DFT results

With r2SCAN+rVV10, we obtain for SiH3(NMe2) adsorbed on Ru(0001), with a full layer of H in fcc hollows (adsorbed without dissociation, 0.99/nm²) (remark: not checked against measurements) a binding energy to the surface (negative if bound) of -0.68 eV.
Calculations on NEt3 adsorbed on dried amorphous SiO2, with strained, exposed Si and 1.4 free OH per nm² (coverage 0.69 per nm², intact) with rev-vdW-DF2//r2SCAN+rVV10 (remark: the same calculation in r2SCAN+rVV10 missed its lab check; one small patch, and a learned potential made the glass; the surface is metastable, as it has a lower form) yield a binding energy to the surface (negative if bound) of -1.66 eV.